Hf3ZrS2Se4Te2 (Cm) by DFT-LDA (remark: doubtful: it includes the strain energy of another functional's geometry) → enthalpy of mixing ΔH_mix from the Pm end members Zr2SSe2Te and Hf2SSe2Te 1.509 meV atom⁻¹
HfZr3S2Se4Te2 (Cm) by PET-OMat-S (machine-learned potential) (remark: doubtful: it includes the strain energy of another functional's geometry) → enthalpy of mixing ΔH_mix from the Pm end members Zr2SSe2Te and Hf2SSe2Te 1.141 meV atom⁻¹